DFT results

formula  space group  system  functional  remark  on-site spring constant k$_{min}$ of palladium in the most compliant direction [eV/Å²]  intermediate principal value of the onsite force-constant tensor Φ$_{ii}$ of the palladium atom [eV/Å²]  on-site force constant of Pd along the stiffest direction [eV/Å²]
C  Fd-3m  Pd on C's site, charge +1, 1 unpaired electron  HSE06 hybrid DFT  rough, as its spin state depends on the k-points  36.7  36.7  46.5